fluorinated (001) surface of monoclinic HfO$_2$ with a bridging F coverage of 7.6 nm⁻², surface Hf atom (bonded to 4 O and 2 F, and to F of the adsorbate; 1.0 Å below the adsorbate-free surface's top heavy atom) beside intact adsorbed BF3, at a coverage of 0.95/nm²
functional: r²SCAN on r²SCAN+rVV10 geometries
remark: one of several forms of this termination; the surface is metastable, as it has a lower form
Bader atomic charge q(Hf) in the electronic ground state: 2.69 e
Bader charge on core-ionised Hf, counting the hole's positive charge: 2.87 e

tetragonal HfSiO$_4$ (I4$_1$/amd), missing O atom next to Y substituting for Hf, charge +1, atom: Hf with 7 O at 2.05 to 2.38 Å, 2.4 Å from the defect
functional: DFT (r2SCAN)
ground-state q$_{Bader}$(Hf): 2.72 e
Bader charge difference Δq of Hf (defective minus pristine crystal): -0.02 e

2H-AlN, O substituting for N next to Hf substituting for Al, charge -2, atom: Hf with 1 O at 2.09 Å and 3 N at 2.12 to 2.15 Å, part of the defect
functional: DFT (r2SCAN)
ground-state q$_{Bader}$(Hf): 1.32 e

RuSi (Pm-3m), Hf migration by the vacancy mechanism, on Si's site, paired with a vacancy of Si
functional: DFT (r2SCAN)
Bader charge of Hf in the lowest-energy configuration: 1.65 e
magnetic moment of the hafnium atom in the minimum-energy configuration: 0 μB
ground-state relaxation volume: 2.1 Å³
nearest hafnium-ruthenium separation in the lowest-energy state: 2.58 Å
nearest hafnium-silicon separation in the lowest-energy state: 2.91 Å

bare zinc-blende ZnS(110), Hf atom (bonded to 4 Cl, and to 2 S and Zn of the surface) of intact adsorbed HfCl4, at a coverage of 0.82/nm²
functional: r²SCAN on r²SCAN+rVV10 geometries
Bader atomic charge q(Hf) in the electronic ground state: 2.35 e

adsorbate-free Ru (0001) facet, Hf atom (bonded to 4 O, and to Ru of the surface) of intact adsorbed Hf(OEt)4, at a coverage of 0.63/nm²
functional: r²SCAN on r²SCAN+rVV10 geometries
Bader atomic charge q(Hf) in the electronic ground state: 2.31 e
Bader charge on core-ionised Hf, counting the hole's positive charge: 2.16 e
change in adsorbate Bader electron population from the ground state to the core-hole state (overestimates electron transfer): 0.96

amorphous Si$_3$N$_4$ surface bearing 4.3 F nm⁻² and 4.3 NH nm⁻², Hf atom (bonded to 4 N, and to N of the surface) of intact adsorbed Hf(NMe2)4, at a coverage of 0.86/nm²
functional: r²SCAN on r²SCAN+rVV10 geometries
remark: one small patch, and a learned potential made the glass; the surface is metastable, as it has a lower form
Bader atomic charge q(Hf) in the electronic ground state: 2.36 e
Bader charge on core-ionised Hf, counting the hole's positive charge: 2.35 e
change in adsorbate Bader electron population from the ground state to the core-hole state (overestimates electron transfer): 0.16